DFT results

Calculations on Na4Sn2Ge3O12 (R-3c) with DFT-r2SCAN yield a magnetic moment per atom of 0.00 Bohr magnetons per atom.

Calculations on Ta2Re2C2N (P6_3/mmc) with DFT-r2SCAN yield a magnetic moment per atom of 0.00 Bohr magnetons per atom.

Calculations on Ag2TiSbSe4 (Imma) with r2SCAN+rVV10 (remark: the magnetic order is undecided) yield a magnetic moment per atom of 0.12 Bohr magnetons per atom.

With DFT-r2SCAN, we obtain for ScHf3C4 (R-3m) a magnetic moment per atom of 0.00 Bohr magnetons per atom.

With r2SCAN+D4, we obtain for Li4(C6H4BO3)(C6H4O3N)3·4H2O (P1) a magnetic moment per atom of 0.00 Bohr magnetons per atom.

With DFT-r2SCAN, we obtain for Sc17Ti4Ta4C21 (P-1) (remark: the magnetic order is undecided) a magnetic moment per atom of 0.02 Bohr magnetons per atom.

With r2SCAN+rVV10, we obtain for Zn2InAsSe2 (Imm2) a magnetic moment per atom of 0.00 Bohr magnetons per atom.

Calculations on LaScSi2B2O10 (Pc) with DFT-r2SCAN yield a magnetic moment per atom of 0.00 Bohr magnetons per atom.

Calculations on CsAgTe (Cmcm) with r2SCAN+rVV10 yield a magnetic moment per atom of 0.00 Bohr magnetons per atom.

With DFT-r2SCAN, we obtain for K2V2O5 (Pbam) (remark: the magnetic order is undecided) a magnetic moment per atom of 0.22 Bohr magnetons per atom.

Calculations on Be2Ga2V6O20·H2O (P1) with DFT-r2SCAN yield a magnetic moment per atom of 0.00 Bohr magnetons per atom.

With DFT-r2SCAN, we obtain for La48Ni15N (Cm) (remark: the magnetic order is undecided) a magnetic moment per atom of 0.01 Bohr magnetons per atom.

Calculations on NaBi3O8 (C2/m) with r2SCAN+rVV10 yield a magnetic moment per atom of 0.00 Bohr magnetons per atom.

Calculations on CaNi4B4 (P4_2/n) with DFT-r2SCAN yield a magnetic moment per atom of 0.00 Bohr magnetons per atom.

With B3LYP, we obtain for TlRh15(BO3)16 (R-3) a magnetic moment per atom of 0.00 Bohr magnetons per atom.

Calculations on Bh CoPt (P-6m2) with DFT-r2SCAN yield a magnetic moment per atom of 1.17 Bohr magnetons per atom. Measurements on CoPt (L1_0, P4/mmm) find a saturation moment per atom of 0.95 μB (sample only partially ordered, neutron diffraction).

With DFT-HSE06, we obtain for CuB3O5 (P2_12_12_1) a magnetic moment per atom of 0.00 Bohr magnetons per atom.

With DFT-r2SCAN, we obtain for Co3BeSi2 (P212121) a magnetic moment per atom of 0.29 Bohr magnetons per atom.

With DFT-PBEsol, we obtain for Hf6Zr7AsN12 (P-6m2) a magnetic moment per atom of 0.00 Bohr magnetons per atom.

With r2SCAN+rVV10, we obtain for BaPbO2 (C2/c) a magnetic moment per atom of 0.00 Bohr magnetons per atom.

With DFT-r2SCAN, we obtain for NaY3Si4 (Pmmn) a magnetic moment per atom of 0.00 Bohr magnetons per atom.

Calculations on Ni9Si2As (P4/mmm) with DFT-r2SCAN yield a magnetic moment per atom of 0.00 Bohr magnetons per atom.

With r2SCAN+U, we obtain for TaV2O6 (P1) a magnetic moment per atom of 0.00 Bohr magnetons per atom.

With DFT-r2SCAN, we obtain for RbCrO2 (R-3m) a magnetic moment per atom of 0.00 Bohr magnetons per atom.

With DFT-HSE06, we obtain for K15Sc7Ir8O30 (Cm) a magnetic moment per atom of 0.00 Bohr magnetons per atom.

Calculations on GdLu2H3O3 (Imm2) with DFT-r2SCAN yield a magnetic moment per atom of 0.00 Bohr magnetons per atom.

With DFT-r2SCAN, we obtain for Ca7Mn16BeAs16 (Cm) a magnetic moment per atom of 0.00 Bohr magnetons per atom.

With r2SCAN+rVV10, we obtain for Cs2CuVSe4 (Fddd) a magnetic moment per atom of 0.00 Bohr magnetons per atom.

With DFT-r2SCAN, we obtain for Lu3GeSi4 (Imma) a magnetic moment per atom of 0.00 Bohr magnetons per atom.

Calculations on B2AsP (P-4m2) with DFT-HSE06 yield a magnetic moment per atom of 0.00 Bohr magnetons per atom.

With r2SCAN+U, we obtain for yttrium orthochromite (YCrO3) (Pnma) a magnetic moment per atom of 0.00 Bohr magnetons per atom.

Calculations on NbCu4In5 (P4/mmm) with DFT-r2SCAN yield a magnetic moment per atom of 0.00 Bohr magnetons per atom.